Simulation summary

Crystal  Case  Method  Remark  Hirshfeld N$_{α}$ − N$_{β}$ for the carbonyl ligand  net spin on coordinated PH₃ by Hirshfeld partitioning
gaseous MnCp(CO)(PH3)⁺  sextet, cation of: carbonyl(cyclopentadienyl)(phosphine)manganese  ωB97X-D3(BJ)  a ground state's spin is unsure  0.08  0.10